Calculated properties

With r²SCAN+U, we obtain for Rb2Mn(SO4)2·6H2O (P2_1/c, no. 14) a mean net atomic charge of Rb from Bader analysis of 0.91 e, a mean net atomic charge of Mn from Bader analysis of 1.61 e, a mean net atomic charge of H from Bader analysis of 0.64 e, a mean net atomic charge of S from Bader analysis of 4.06 e and a mean net atomic charge of O from Bader analysis of -1.37 e.
Calculations on francium potassium ytterbium chloride (Fr2KYbCl6) (Fm-3m, no. 225) with r²SCAN+rVV10 yield a conduction-band effective mass of 33.00 m_e.
With DFT-r2SCAN, we obtain for Cu3O2(BO3) (P2_1/c, no. 14) a largest sphere-integrated spin magnetic moment of 0.59 Bohr magnetons, an average spin splitting in the highest 1 eV of occupied states of 0.028 eV, an average spin splitting in the lowest 1 eV of unoccupied states of 0.017 eV and an energy of the most stable non-altermagnetic spin configuration with respect to the most stable altermagnetic one of 2.3 meV per magnetic atom.
With DFT-r2SCAN, we obtain for palladium tin telluride (PdSnTe) (P2_13, no. 198) a Fermi-level DOS including spin-orbit effects of 0.25 per eV per atom.
With r²SCAN+U+rVV10, we obtain for thallium manganese iron chloride (TlMnFeCl5) (P-1, no. 2) a shortest Fe–Cl distance of 2.30 Å, a shortest Mn–Cl distance of 2.49 Å and a shortest Tl–Cl distance of 3.19 Å.
With r²SCAN+rVV10, we obtain for the Ba-In-Bi compound Ba2InBi2 (P4/mbm, no. 127) a formation energy of -0.85 eV per atom.
With r²SCAN+U, we obtain for Mn2VO4(OH) (Pnma, no. 62) a Weiss temperature θW of -47 K.
With r²SCAN + SOC, we obtain for CsLi2SbI6 (R-3, no. 148) a valence-band spin splitting of 0.00 meV, a valence-band spin-splitting coefficient α of 0.00 eV Å, a split-off gap in the conduction band of 0.38 eV, a spin-splitting energy ΔE (CB) of 0.00 meV and a spin-splitting parameter α of the conduction band of 0.00 eV Å.